Simulation summary

r2SCAN with HSE06 band edges predicts that the Ca self-interstitial (Ca_i) in cubic inverse perovskite Ca3GeO (under the most favorable growth conditions for the defect) (remark: further charges may be stable) has a defect formation energy E^f for a mid-gap Fermi level of 4.92 eV.